DFT results

Q: What does DFT-PBE give for neutral antisite In on the As sublattice (site 1 of 3) in trigonal In4PAs3 [P3m1] (32 atoms per supercell)?
A: The average outward displacement of the defect's nearest neighbors is 0.135 Å and the largest displacement of a host atom is 0.178 Å.

Task: estimate the DFT-PBE result for a neutral Ge vacancy (site 3 of 6) in Ge3Si [P3m1] (32-atom cell).
Answer: average outward displacement of the defect's nearest neighbors -0.199 Å and largest displacement of a host atom 0.456 Å

Q: What does DFT-PBE give for a neutral Hf vacancy (site 2 of 2) in trigonal Hf3TaNb2C6 [P-3m1] (36 atoms per supercell)?
A: The average outward displacement of the defect's nearest neighbors is 0.069 Å and the largest displacement of a host atom is 0.070 Å.

Task: estimate the DFT-PBEsol result for a neutral In vacancy (site 1 of 2) in trigonal In2GaP3 [P3m1] (24 atoms per supercell).
Answer: average outward displacement of the defect's nearest neighbors -0.268 Å and largest displacement of a host atom 0.299 Å

Q: What does DFT-PBEsol give for a neutral vanadium vacancy in trigonal Zr2VN3 [P-3m1] (24 atoms per supercell) (remark: doubtful)?
A: The average outward displacement of the defect's nearest neighbors is 0.077 Å and the largest displacement of a host atom is 0.081 Å.

Q: What does DFT-PBEsol give for a neutral Cd vacancy (site 4 of 5) in monoclinic Cd5S3SeTe [Cm] (30 atoms per supercell)?
A: The average outward displacement of the defect's nearest neighbors is -0.093 Å and the largest displacement of a host atom is 0.365 Å.

Task: estimate the DFT-PBEsol result for a neutral N vacancy (site 3 of 8) in monoclinic GeSi2N4 [Pm] (28 atoms per supercell).
Answer: average outward displacement of the defect's nearest neighbors -0.099 Å and largest displacement of a host atom 0.149 Å

Q: What does DFT-PBEsol give for a neutral O vacancy (site 6 of 6) in La3YO6 [P3m1] (30-atom cell)?
A: The average outward displacement of the defect's nearest neighbors is 0.023 Å and the largest displacement of a host atom is 0.085 Å.

Q: What does DFT-PBEsol give for a neutral Cd vacancy in trigonal Mg2CdZnTe4 [P3m1] (32 atoms per supercell)?
A: The average outward displacement of the defect's nearest neighbors is -0.266 Å and the largest displacement of a host atom is 0.331 Å.

Task: estimate the DFT-r2SCAN result for neutral antisite Cd on the Te sublattice in orthorhombic Cd3ZnS2Te2 [Cmm2] (32 atoms per supercell).
Answer: average outward displacement of the defect's nearest neighbors -0.157 Å and largest displacement of a host atom 0.846 Å

Q: What does DFT-r2SCAN give for a neutral O vacancy in zinc-blende MgO (32 atoms per supercell)?
A: The average outward displacement of the defect's nearest neighbors is 0.011 Å and the largest displacement of a host atom is 0.011 Å.

Task: estimate the DFT-PBEsol result for a neutral Sr vacancy in tetragonal Sr2GaSbO6 [P4/mbm] (40 atoms per supercell).
Answer: average outward displacement of the defect's nearest neighbors 0.120 Å and largest displacement of a host atom 0.151 Å

Q: What does PBE+D3(BJ) give for a neutral Se vacancy (site 2 of 3) in trigonal In4Se3S [P3m1] (32 atoms per supercell)?
A: The average outward displacement of the defect's nearest neighbors is -0.268 Å and the largest displacement of a host atom is 0.274 Å.

Q: What does DFT-PBEsol give for neutral antisite Ge on the Sb sublattice (site 2 of 2) in triclinic SnGeSb4Te8 [P-1] (28 atoms per supercell)?
A: The average outward displacement of the defect's nearest neighbors is -0.101 Å and the largest displacement of a host atom is 0.164 Å.

Task: estimate the PBE+D3(BJ) result for a neutral Se-on-Te antisite (site 1 of 2) in W3MoSe6Te2 [P3m1] (36-atom cell).
Answer: average outward displacement of the defect's nearest neighbors -0.042 Å and largest displacement of a host atom 0.043 Å

Task: estimate the DFT-r2SCAN result for a neutral O vacancy in AlInO3 [R3c] (40-atom cell).
Answer: average outward displacement of the defect's nearest neighbors -0.027 Å and largest displacement of a host atom 0.408 Å

Task: estimate the DFT-PBE result for a neutral Mn vacancy in B2 MnHg (32 atoms per supercell).
Answer: average outward displacement of the defect's nearest neighbors -0.134 Å and largest displacement of a host atom 0.134 Å

Task: estimate the PBE+D3(BJ) result for a neutral S vacancy (site 2 of 2) in hexagonal WSSe [P-6m2] (36 atoms per supercell).
Answer: average outward displacement of the defect's nearest neighbors -0.041 Å and largest displacement of a host atom 0.042 Å

Q: What does DFT-PBEsol give for a neutral Ag vacancy in hexagonal AgAl [P-6m2] (36-atom supercell at +0.8% (0001) epitaxial strain)?
A: The average outward displacement of the defect's nearest neighbors is -0.056 Å and the largest displacement of a host atom is 0.089 Å.

Q: What does PBE+D3(BJ) give for a neutral S vacancy (site 5 of 5) in trigonal Nb2W2S5Se3 [P3m1] (36 atoms per supercell)?
A: The average outward displacement of the defect's nearest neighbors is -0.027 Å and the largest displacement of a host atom is 0.055 Å.

Q: What does DFT-PBE give for a neutral Hf vacancy (site 1 of 2) in orthorhombic Hf2ZrTiN4 [Pmm2] (32 atoms per supercell)?
A: The average outward displacement of the defect's nearest neighbors is 0.087 Å and the largest displacement of a host atom is 0.101 Å.

Task: estimate the DFT-PBEsol result for neutral antisite Ni on the Ta sublattice in cubic TaNiSi [F-43m] (24 atoms per supercell).
Answer: average outward displacement of the defect's nearest neighbors 0.068 Å and largest displacement of a host atom 0.122 Å

Q: What does DFT-PBEsol give for neutral antisite Sc on the In sublattice in tetragonal Sc3InN4 [I4/mmm] (32 atoms per supercell)?
A: The average outward displacement of the defect's nearest neighbors is -0.058 Å and the largest displacement of a host atom is 0.061 Å.

Task: estimate the DFT-PBE result for a neutral Fe vacancy in trigonal ScFeGe [P31m] (27 atoms per supercell).
Answer: average outward displacement of the defect's nearest neighbors 0.010 Å and largest displacement of a host atom 0.093 Å